{"compound": "ordered CdS0.5Se0.5", "space_group": "P3m1", "system": "+0.8% (10-10) biaxial strain", "method": "DFT-PBE", "cell length c [angstrom]": 28.24, "mass density [g cm⁻³]": 4.955, "nearest-neighbor distance averaged over all atoms [angstrom]": 2.610, "shortest Cd nearest-neighbour distance [angstrom]": 2.581, "maximum first-shell Cd–neighbour separation r_max [angstrom]": 2.700, "(10-10) out-of-plane strain [%]": -0.837}
{"compound": "ordered Sn0.5Si0.5O2", "space_group": "Cmmm", "system": "-1.5% (100) biaxial strain", "method": "rigid-ion Morse (force field)", "remark": "without LO-TO splitting", "ω_max(Γ) [cm-1]": 965}
{"compound": "Ge2Si3C3Sn2", "space_group": "R3m", "method": "DFT-PBE", "a-axis lattice constant [angstrom]": 3.627, "cell length c [angstrom]": 45.20, "mass density [g cm⁻³]": 4.865, "nearest-neighbor distance averaged over all atoms [angstrom]": 2.107}
{"compound": "ordered Cd0.5Zn0.5O", "space_group": "P3m1", "method": "DFT-r2SCAN", "a-axis lattice constant [angstrom]": 3.395, "cell length c [angstrom]": 22.55, "mass density [g cm⁻³]": 6.193, "nearest-neighbor distance averaged over all atoms [angstrom]": 2.043, "shortest O nearest-neighbour distance [angstrom]": 1.942, "maximum first-shell O–neighbour separation r_max [angstrom]": 2.213}
{"compound": "wurtzite zinc oxide", "space_group": "P63mc", "expt.": "Debye temperature 416 K", "method": "DFT-PBEsol", "elastic-constant Debye temperature TD [K]": 393.6}
{"compound": "Ti4NbN5", "space_group": "R-3m", "method": "PET-MAD-S 1.6 (machine-learned potential)", "V/N [Å³ per atom]": 9.8}
{"compound": "LiAlTaP3", "space_group": "Ama2", "method": "DFT-PBEsol", "remark": "doubtful: the average over energy may be far from the value at the Fermi level itself, and can even change the other way", "electronic density of states near the Fermi level (within about 0.4 eV) [states/eV per atom]": 0.294}
{"compound": "Ag2CO3", "space_group": "P21/m", "system": "-1.6% uniaxial strain along [010]", "method": "WC", "energy difference ΔE with respect to the unstrained lattice [meV atom⁻¹]": 0.963, "axial stress under uniaxial loading (tensile positive) [GPa]": -1.570}
{"compound": "ordered W0.5Mo0.5S0.75Se1.25", "space_group": "P3m1", "system": "+0.75% (0001) biaxial strain", "method": "DFT-PBEsol", "calculated electronic band gap [eV]": 0.60}
{"compound": "CdMnTe2", "space_group": "Cm", "system": "-1.5% strain applied along the [100] axis", "method": "DFT-PBEsol", "a-axis lattice constant [angstrom]": 7.559, "cell length b [angstrom]": 4.530, "cell length c [angstrom]": 7.708, "mass density [g cm⁻³]": 5.608, "nearest-neighbor distance averaged over all atoms [angstrom]": 2.692, "shortest Mn nearest-neighbour distance [angstrom]": 2.663}
{"compound": "CuMgO2", "space_group": "P4/mmm", "system": "same cell size and shape as CuMnO2", "method": "DFT-PBEsol", "electronic density of states near the Fermi level (within about 0.4 eV) [states/eV per atom]": 0.393, "largest single-site spin moment (m_max) [μB]": 0.000}
{"compound": "Li2RhGa", "space_group": "F-43m", "method": "MACE-MPA-0 (machine-learned potential)", "softest optical mode frequency at q = 0 (negative if unstable) [cm-1]": 166.1}